Computed values

DFT-r2SCAN run on a-In-Ga-Zn-O (In:Ga:Zn = 2:1:1) containing an O_i defect, at a site where it rests at charge 0 as a peroxide ion, with O bonded to In at 2.25 Å, In at 2.30 Å, In at 2.63 Å, and O bonded to In at 2.18 Å, In at 2.29 Å, In at 2.30 Å (remark: a learned potential made the glass; not checked against measurements, and a related check on crystals missed; a single hole may be bound too weakly; one site in one model; includes a lasting rearrangement of the glass) finished: effective correlation energy U = -0.32 eV
HSE06 (relaxed in HSE06) run on a-In-Ga-O (In:Ga = 1:2) containing an O_i defect, site forming a peroxide in charge state 0, one O bonded to Ga (1.93 Å) and In (2.58 Å), the other to two In (2.09 and 2.22 Å) (remark: a learned potential made the glass; not checked against measurements, and a related check on crystals missed; one site in one model) finished: effective correlation energy U = -0.96 eV